{"compound": "HfO2/SiO2 on Si(001) (model 2)", "system": "Hf atom (bonded to 6 O at 1.99 to 2.15 Å; 4.2 Å into the amorphous HfO2 from the SiO2/HfO2 interface nearest the channel's upper face) in a stack", "method": "PBEsol ΔSCF on HSE06 geometries", "remark": "atoms' shifts narrowly missed their lab check; one small model of the interface; a final state kept from drawing electrons into an empty level; the frozen core made Hf's shifts 21% too large in test molecules", "Hf 4f binding energy shift relative to the average inside the amorphous HfO₂ [eV]": -0.26, "initial-state contribution to the Hf 4f core-level shift relative to the mean line inside the amorphous HfO₂ [eV]": -0.27, "final-state contribution to the Hf 4f core-level shift relative to the mean line inside the amorphous HfO₂ [eV]": 0.01}
{"compound": "a-La₂O₃/a-HfO₂ stack", "system": "Hf atom (bonded to 7 O at 1.94 to 2.76 Å; 0.8 Å into the amorphous HfO2 from the interface) in a stack", "method": "r2SCAN ΔSCF on HSE06 geometries", "remark": "atoms' shifts narrowly missed their lab check; one small model of the interface; the frozen core made Hf's shifts 21% too large in test molecules", "Hf 4f binding energy shift relative to the average inside the amorphous HfO₂ [eV]": -0.34}